Computed values

[r²SCAN+U] RhNiAgF6 in P42nm, #102: density = 5.39 g/cm³